Computed values

compound  system  theory  remark  result
CH2C(CH2)C(CH)CH* → CH2C(CH2)CCH* + CH* on Ru/Si-terminated RuSi(110) with the CsCl structure  -  RPBE//rev-vdW-DF2  the surface itself rearranges  activation barrier from the adsorbed reactant 1.11 eV
a-InGaZnO4 (low density, 5.53 g/cc)  Ga atom (bonded to 5 O; to 4 O without the defect; 2.44 Å from the defect) at interstitial H (charge +1; as a hydroxyl; nearest metals Ga at 2.4 Å, In at 2.7 Å, Ga at 2.8 Å, Zn at 2.9 Å and In at 3.5 Å)  r²SCAN  not checked against measurements; a learned potential made the glass; without the cell's charged background, about 0.2 eV higher per unit of positive charge; with the core hole its sign may differ  initial-state Ga 1s binding-energy shift (relative to its element's mean in the defect-free film) 0.34 eV; initial-state Ga 1s binding-energy shift (relative to the same atom without the defect) 0.50 eV